* novgorodovaite (CaCH₂O₃Cl), neutral Cl vacancy (V_Cl), 32-atom supercell, referenced to the pure elements: PET-OMat-S (machine-learned potential) defect formation enthalpy ΔHf 2.77 eV
* TaWS₃Se in P3m1, neutral Ta interstitial (Taᵢ), 24-atom supercell, referenced to the pure elements: PBE+D3(BJ) defect formation enthalpy ΔHf -0.79 eV
* ReMo₂TaS₈ in Pmm2, neutral Re interstitial (Reᵢ), 24-atom supercell, referenced to the pure elements: rev-vdW-DF2 defect formation enthalpy ΔHf 4.55 eV
* Ag₂ReCl₆ in R3̄, neutral Ag vacancy (V_Ag), 36-atom supercell, referenced to the pure elements: rVV10 (remark: not the ground state) defect formation enthalpy ΔHf 0.48 eV
* LiF in I4/mmm, neutral interstitial H atom (Hᵢ), F-rich chemical potentials, 32 atoms per supercell, biaxial ε∥ = +0.5% in (001): r²SCAN (remark: doubtful: it includes the strain energy of another functional's geometry) defect formation enthalpy ΔHf 3.64 eV
* Al₂YLaO₆ in R32, neutral O vacancy (V_O) (5-fold site), 40-atom supercell, referenced to the pure elements: MACE-MPA-0 (machine-learned potential) defect formation enthalpy ΔHf 6.45 eV
* HgMgSeTe in R3m, neutral Mg vacancy (V_Mg), 28-atom supercell, referenced to the pure elements: r²SCAN defect formation enthalpy ΔHf 3.85 eV
* GeSiO4 in Cmmm, neutral O vacancy (next to 2 Ge and 1 Si), 24-atom cell, from the pure elements: r²SCAN defect formation enthalpy ΔHf 5.16 eV